Simulation summary

Q: What does HSE06 (relaxed in HSE06) give for oxygen interstitial in melt-quenched amorphous InGaZnO$_{4}$ (3 K/ps) (at a site where it rests at charge 0 as a peroxide ion, with O bonded to Ga at 1.92 Å, In at 2.22 Å, and O bonded to Ga at 1.94 Å, In at 2.14 Å) (remark: a learned potential made the glass; not checked against measurements, and a related check on crystals missed; one site in one model)?
A: The effective correlation energy U is -0.60 eV.